Calculated properties

Formula & Symmetry & Case & Functional & Remark & Result \\
\hline
orthorhombic SiTa & No. 65 & - & r2SCAN meta-GGA & - & density of electronic states g(E) within roughly 0.2 eV on either side of the Fermi level 0.387 states/eV per atom; avg. Fermi velocity vF 8.814 10⁵ m/s \\
orthorhombic CSi2Sn & No. 25 & pressure: 1.5 GPa & HSE06 hybrid DFT & doubtful: the average over energy may be far from the value at the Fermi level itself, and can even change the other way & density of electronic states g(E) within roughly 0.2 eV on either side of the Fermi level 0.313 states/eV per atom \\
hexagonal CdN2Si & No. 187 & - & r²SCAN+D3(BJ) & - & density of electronic states g(E) within roughly 0.2 eV on either side of the Fermi level 0.483 states/eV per atom; avg. Fermi velocity vF 3.950 10⁵ m/s \\
tetragonal CCr2La2Si2 & No. 139 & pressure: 2 GPa & DFT-LDA & - & density of electronic states g(E) within roughly 0.2 eV on either side of the Fermi level 0.906 states/eV per atom \\
hexagonal CuSeTeV6 & No. 174 & - & rMS-RPBEl & - & density of electronic states g(E) within roughly 0.2 eV on either side of the Fermi level 0.885 states/eV per atom \\
tetragonal Fe2Nb3W & No. 123 & - & r2SCAN meta-GGA & - & density of electronic states g(E) within roughly 0.2 eV on either side of the Fermi level 0.726 states/eV per atom; spin polarization near the Fermi level 19.99 %; maximum local spin moment 1.932 μB \\
tetragonal Al4FeMn3 & No. 123 & -3% [001] uniaxial strain & GGA-PBEsol & - & density of electronic states g(E) within roughly 0.2 eV on either side of the Fermi level 0.824 states/eV per atom; spin polarization near the Fermi level -71.61 %; maximum local spin moment 2.009 μB; magnetocrystalline anisotropy energy (positive for an easy axis) 0.103 meV per atom; magnetocrystalline anisotropy constant K (K > 0 for an easy axis) 1.365 MJ/m³; local orbital moment on the most magnetic species 0.048 μB \\
trigonal Bi2Lu3P & No. 164 & - & revTPSS & - & density of electronic states g(E) within roughly 0.2 eV on either side of the Fermi level 0.228 states/eV per atom \\